Simulation summary

Calculations on Gd₂Ge₂O₇ (C2/m) with DFT (PBEsol) yield a lattice constant a of 7.074 Å, a lattice constant b of 9.222 Å, a lattice constant c of 4.971 Å, a density of 5.985 g/cm³, a mean distance to the nearest neighbour of 1.850 Å and a β of the conventional cell of 101.9 °. As measured, Gd2Ge2O7 (phase not stated) has a density of 6.7 g/cm³. With rVV10, we obtain for a sheet of Sb3Se4 (R-3m) (1 layer) (remark: doubtful) a work function of 4.68 eV. With DFT-LDA, we obtain for InSnI3 (R-3) a hole mass (harmonic mean over directions) of 0.443 m_e. Calculations on a (100)-oriented surface of AgAuPdCa (I4̄m2) (4.2 Å thick layer) with DFT (r2SCAN) yield a mean distance to the nearest neighbour of 2.769 Å, a distance between the film's outermost nuclei of 2.724 Å and a shortest distance between two atoms of 2.708 Å.